First-principles data

1. Zn₂MgTe₃ [Cmc2₁, No. 36], neutral V_Zn (site 1 of 2), supercell of 24 atoms: EV93 (remark: doubtful: the moment doesn't fit the electron count, so bands are partly filled on this k-mesh) net μ_spin per cell 1.44 μB, highest spin magnetic moment among all atomic sites 0.211 μB
2. Fe₄TaSc [F4̄3m, No. 216], Hf_Ta, 1/4 substitution: HSE06 (remark: doubtful) net μ_spin per cell 31.34 μB
3. CsSiTe3 [Cc], Bi substituting for Te (site 2 of 6), 1 in 24: r²SCAN net μ_spin per cell 1 μB, highest spin magnetic moment among all atomic sites 0.314 μB
4. Pb₂ScLiO₆ [R3, No. 146], In_Pb (site 1 of 2), 7.14% In doping: r²SCAN net μ_spin per cell 1 μB, highest spin magnetic moment among all atomic sites 0.161 μB
5. Cd₈S₅SeTe₂ [Pmm2, No. 25], neutral V_Cd (site 1 of 6), supercell of 32 atoms: r2SCAN+D4 (remark: doubtful: the moment doesn't fit the electron count, so bands are partly filled on this k-mesh) net μ_spin per cell 0.728 μB, highest spin magnetic moment among all atomic sites 0.179 μB
6. YGe₂TaO₈ [I4̄, No. 82], neutral Ta_Ge (site 1 of 2), supercell of 24 atoms: GGA-PBEsol net μ_spin per cell 0.999 μB, highest spin magnetic moment among all atomic sites 0.257 μB
7. ScAgSnS4 [Imma], Bi substituting for Sn, 1 in 4: r2SCAN+D3(BJ)-ATM (remark: doubtful) net μ_spin per cell 0.000 μB, highest spin magnetic moment among all atomic sites 0.000 μB
8. sillimanite (Al2SiO5) [Pnma], Cr substituting for Al (6-fold site), 1 in 8: TASK net μ_spin per cell 2.996 μB, highest spin magnetic moment among all atomic sites 3.028 μB
9. Li2ZnGeO4 [Pmn21], neutral Li vacancy, 32-atom cell: r2SCAN+D3(BJ) net μ_spin per cell 1 μB, highest spin magnetic moment among all atomic sites 0.200 μB
10. Mg2C3 [Pnnm], Re substituting for Mg, 12.5% Re: r2SCAN+SOC (remark: doubtful: the moment doesn't fit the electron count, so bands are partly filled on this k-mesh) net μ_spin per cell 0.772 μB, highest spin magnetic moment among all atomic sites 0.426 μB, maximum on-site orbital magnetic moment (absolute value) 0.005 μB
11. CdI2-type SiS₂, Fe_Si, 1/9 substitution: optB86b-vdW+U net μ_spin per cell 2.001 μB, highest spin magnetic moment among all atomic sites 2.318 μB
12. stannite ZnCu₂SiS₄ [I4̄2m, No. 121], In_Zn, 1/4 substitution: DD-RSH-CAM (remark: doubtful) net μ_spin per cell 0.500 μB, highest spin magnetic moment among all atomic sites 0.172 μB